Calculated properties

[HSE06 on r2SCAN geometries] amorphous GaZnO_x (Ga/Zn = 2/1), Ga atom (bonded to 5 O at 1.85 to 2.11 Å), defect-free, quenched sample 5 (remark: such values missed their lab check; a learned potential made the glass): quadrupole coupling C_Q of ⁷¹Ga = -21.9 MHz